Computed values

amorphous phase of In-Ga-Zn-O with 3:1:2 cation stoichiometry, O atom (bonded to 2 In and 1 Ga; 3.32 Å from the defect) at an O vacancy (charge 0; the missing O was bonded to 1 In and 2 Zn; nearest metals Zn at 1.7 Å, Zn at 1.8 Å, In at 1.8 Å, In at 3.2 Å and Ga at 3.5 Å); DFT (r2SCAN) (remark: not checked against measurements; a learned potential made the glass; with the core hole its sign may differ); initial-state contribution to the O 1s binding energy shift from the average over O atoms in the defect-free film 0.09 eV; initial-state oxygen 1s core-electron binding energy minus that of the same atom without the defect -0.02 eV